* trimanganese silicide (space group P4/mmm): PBEsol+DMFT largest unscreened (instantaneous) d-shell local moment 2.461 Bohr magnetons, quasiparticle mass enhancement factor m*/m_b 2.875
* PtCuS2 (space group Pmna): PBEsol+DMFT (remark: doubtful: differences from other cells or methods may come from unequal k-meshes, smearings or other settings) largest unscreened (instantaneous) d-shell local moment 0.477 Bohr magnetons, quasiparticle mass enhancement factor m*/m_b 1.017